First-principles data

La2 O6 Sn1 Sr1 [#146], ordering with R3 symmetry, 62% of pairs unlike
functional: mBEEF
remark: doubtful: it includes the strain energy of another functional's geometry
total energy minus that of the R3 configuration in which 71% of pairs are unlike: -9.519 meV/atom